First-principles data

r²SCAN gives Li2TiTaIr2Ga2 in P-4m2 a volume per atom of 14.2 Å^3/atom.